Simulation summary

Formula; Symmetry; Theory; Remark; Result
tetragonal Ag₂CdSiTe₄; I4̄2m; SCAN+rVV10; -; mh* (harmonic average over directions) 0.157 mₑ
triclinic ZnCd₃Sb₈; P1; PBEsol+D3(BJ); -; mh* (harmonic average over directions) 0.325 mₑ
hexagonal SrLiBi; P6₃/mmc; optB88-vdW; -; "mh* (harmonic average over directions) 0.108 mₑ; modulus of rigidity (Hill average) 26.76 GPa; Young's modulus (Voigt–Reuss–Hill average) 62.85 GPa; elastic stiffness c11 76.61 GPa; elastic stiffness c12 13.46 GPa"
hexagonal LiBaAs; P6₃/mmc; PBEsol; -; "mh* (harmonic average over directions) 0.194 mₑ; modulus of rigidity (Hill average) 29.05 GPa; Young's modulus (Voigt–Reuss–Hill average) 69.86 GPa; elastic stiffness c11 82.45 GPa; elastic stiffness c12 16.91 GPa"
hexagonal LaTlSe₂; P6₃/mmc; r2SCAN; -; mh* (harmonic average over directions) 0.381 mₑ
tetragonal CaWS₄; I4₁/a; PBEsol; -; "mh* (harmonic average over directions) 1.153 mₑ; modulus of rigidity (Hill average) 13.23 GPa; Young's modulus (Voigt–Reuss–Hill average) 35.92 GPa; elastic stiffness c11 70.19 GPa; elastic stiffness c12 33.82 GPa"
orthorhombic YAl₃Si₂O₁₀; Pnn2; PBEsol; doubtful; mh* (harmonic average over directions) 2.731 mₑ
rhombohedral RbBrCl₂; R3̄m; WC; -; mh* (harmonic average over directions) 1.831 mₑ
rhombohedral cesium hexafluoroiodate(V); R3̄m; PBEsol; doubtful; mh* (harmonic average over directions) 3.348 mₑ
triclinic K₂InBiI₅Br; P1; PBEsol; -; "mh* (harmonic average over directions) 0.206 mₑ; modulus of rigidity (Hill average) 4.21 GPa; Young's modulus (Voigt–Reuss–Hill average) 11.46 GPa; largest normal-mode wavenumber at the simulation cell's Brillouin-zone center 118.0 cm⁻¹; mixing energy relative to K₂InBiBr₆ and K₂InBiI₆ in the R3 structure 1.381 meV/atom; νH 0.361"
CsTlZrBr6; R3; rVV10; doubtful; mh* (harmonic average over directions) 1.352 mₑ
hexagonal RbTaSe₂; P6̄m2; PBEsol; -; "mh* (harmonic average over directions) 0.556 mₑ; modulus of rigidity (Hill average) 38.70 GPa; Young's modulus (Voigt–Reuss–Hill average) 97.00 GPa; elastic stiffness c11 119.3 GPa; elastic stiffness c12 43.78 GPa"
triclinic Al₆AsP₃Sb₂; P1; LMBJ; -; mh* (harmonic average over directions) 0.440 mₑ
tetragonal InB₃N₄; P4̄m2; r²SCAN+D3(BJ); -; mh* (harmonic average over directions) 0.737 mₑ
monoclinic Na₆AsPS₈; Pm; PBEsol; doubtful; mh* (harmonic average over directions) 4.088 mₑ
rhombohedral ScZn₂SbO₆; R3; r2SCAN; -; mh* (harmonic average over directions) 3.385 mₑ